First-principles data

Q: What does r2SCAN+rVV10 give for SnGe2Se3 (space group P2_1/m)?
A: The formation energy relative to the convex hull is 43 meV/atom, the cohesive energy is 3.56 eV per atom, the density ρ is 5.47 g/cm3 and the formation energy E_f calculated with spin–orbit coupling (SOC) is -0.274 eV per atom.